First-principles data

Ge3Pd2Pt4 (#38), (010) face, 17.4 Å thin film by PBE (remark: doubtful: it includes the strain energy of another functional's geometry) → surface formation energy 1.18 J m-2
Ti5Te4 (I4/m), (001) surface, 3.7 Å film by PBE → surface formation energy 0.94 J m-2
MnSe (R-3m) by PBEsol → largest single-site spin moment (m_max) 3.975 μ_B
Mo3SSe5 (#8), atomically thin sheet, 2L by PBE+D3(BJ) → mean distance to the closest neighbouring atom 2.484 Å, height difference Δz between the highest and lowest atoms 9.729 Å, mean interlayer spacing ⟨d⟩ 6.324 Å
InMg5 (#189), (10-10) face, 19.2 Å thin film by PET-OMAD-S (machine-learned potential) → surface formation energy 0.73 J m-2
orthorhombic B2Ru, (100) face, 14.2 Å thin film by r2SCAN → DOS near E_F (about ±0.2 eV) 0.247 states/eV per atom
alpha-O3Ti2 by PW91 (remark: doubtful) → DOS near E_F (about ±0.4 eV) 0.500 states/eV per atom
Hf3WAl2C2 (P3m1), neutral W interstitial, 32-atom cell by r2SCAN → largest atomic shift in the host crystal 1.827 Å
TiSi (Cmmm), (010) surface, 10.5 Å film by LDA (remark: doubtful: it includes the strain energy of another functional's geometry) → surface formation energy 1.52 J m-2
Mo2SSe2Te (#11), atomically thin sheet, 2L by PBE → m_e* 0.62 m_e
Al2InO6Sc (#146) by PBEsol → Hill-averaged shear modulus G_H 101.2 GPa, E_VRH 257.0 GPa, stiffness matrix element C11 377.2 GPa, stiffness matrix element C12 167.2 GPa, stiffness matrix element C13 96.45 GPa, stiffness matrix element C33 253.4 GPa
Al2GaInO6 (#146) by PBEsol → cell parameter a 5.113 Å, c-axis lattice parameter 13.68 Å